First-principles data

* free-standing Hf0.5Zr0.5O2 slab (parent phase: monoclinic P21/c, orientation: (111), cation layers: 5), layer-by-layer Hf/Zr alternation, 4 O per surface exchanged for F (2 F per O) in a 49 Å² cell: r²SCAN+rVV10 (remark: not checked against measurements) mean cation q_Bader (cation layer 1 from the surface, two-face average) 2.75 e, mean cation q_Bader (cation layer 2 from the surface, two-face average) 2.66 e, mean cation q_Bader (cation layer 3 from the surface, two-face average) 2.66 e